formula & space group & system & theory & result \\
\hline
Pb$_4$Ca$_2$Se$_3$S$_3$ & #47 & - & GGA-PBEsol & mean electron effective mass 0.26 m_e \\
LaCuP & Cmcm & - & BEEF-vdW & density of states within about 0.4 eV of the Fermi level 0.632 states/eV per atom \\
CuNi$_3$Co$_2$ & #123 & - & PBEsol+DMFT & largest lasting moment of a d shell in the paramagnet 1.045 μB; largest instantaneous moment of a d shell 1.669 μB; mass enhancement of the quasiparticles 2.447 \\
Pt$_4$Rh$_3$Ru$_2$(100) surface & #12 & 21.8 Å film & PET-MAD-S 1.6 (machine-learned potential) & surface energy 2.80 J/m2 \\